First-principles data

According to r²SCAN, C substituting for Si at the (112)[1-10] symmetric tilt grain boundary in C11b WSi2 (one solute atom per 0.82 nm²) (remark: not checked against measurements; the solute relaxes over 1 Å off that site) has an impurity segregation energy at the most favourable site with respect to a substitutional lattice site in bulk WSi2 (negative = exothermic) of -3.07 eV.

According to r²SCAN, Cl substituting for W at the coincidence interface of tetragonal WSi2(110) with Si-terminated 3C-SiC(111) (W-site substitutional solute 0.5 Å off the interface plane, 1 solute per 0.71 nm², 4:9 surface-cell ratio, 0.2° in-plane rotation, SiC under -1.7% and -2.5% strain) (remark: not checked against measurements; an idealized interface, with no sites tried inside the SiC; the solute relaxes over 1 Å off that site) has a segregation energy from substitutional solution in the WSi2 bulk (negative when the solute is bound) of -3.45 eV.

At the r²SCAN level, B substituting for Si at the coincidence interface of tetragonal WSi2(110) with Ta-terminated WC-type TaN(0001) (solute occupying the most open Si site, one per 0.71 nm², surface cells matched 4:9, rotated by 0.2°, TaN strained 3.1% and 2.3%) (remark: not checked against measurements; an idealized interface, with no sites tried inside the TaN; the solute relaxes over 1 Å off that site) shows a segregation energy from substitutional solution in the WSi2 bulk (negative when the solute is bound) of -0.59 eV.

According to r²SCAN, W substituting for Si at the coincidence interface of tetragonal WSi2(110) with N-terminated TiN(111) (substituting for Si 1.4 Å from the interface plane, one antisite atom per 0.71 nm², matched at 4:9 surface cells, rotated by 0.2°, TiN strained by 1.2% and 0.4%) (remark: not checked against measurements; an idealized interface, with no sites tried inside the TiN) has a segregation energy from substitutional solution in the WSi2 bulk (negative when the solute is bound) of -2.66 eV.